DFT-r2SCAN predicts that Ba2Y(BO3)2Cl (P2_1/m) has a magnetic moment of 0.0 μB/atom.

DFT-r2SCAN predicts that Y12Co6Si (Im-3) has an average volume per atom of 24 Å³/atom.

DFT-r2SCAN predicts that the (211) surface of Rb3Sn4 (I-43m) (remark: perhaps lowered by a distortion) has an E_surf of 0.1 J/m^2.

r2SCAN+rVV10, against HSE06's band edges predicts that Br_i in carbon dioxide phase I has a depth of the donor charge transition level from the CBM of 7.03 eV, an acceptor ionisation energy (EA − EV) of 4.69 eV and a deepest defect energy level (above the VBM or below the CBM, whichever is closer) of 4.05 eV.

the study of a defect in HSE06 (with r2SCAN's lattice and size correction) gives Ge_Al in MgAl2SiN4 (Pmn2_1) a dopant donor ionisation energy from the conduction-band edge calculated with HSE06 of 1.02 eV, a HSE06 acceptor ionisation energy of the defect, measured from the top of the valence band of 4.64 eV and a HSE06 energy separation between the deepest defect level and the nearest band edge of 1.02 eV.

DFT-r2SCAN gives Sc7W12MoO48 (P1) a ΔEf of -2.7 eV/atom.

DFT-r2SCAN predicts that Ti6TaRe2 (I4/mmm) has a maximum atomic magnetic moment μ_max of 0.81 μ_B, a volume magnetization μ0M of 0.00 T, a spin polarization ratio at the Fermi energy (absolute value) of 0.00 % and an E(lowest non-FM order) − E(FM) of -19 meV per magnetic atom.

DFT-r2SCAN gives the (103) facet of YAgSb2 (P4/nmm) an E_surf of 0.7 J/m^2.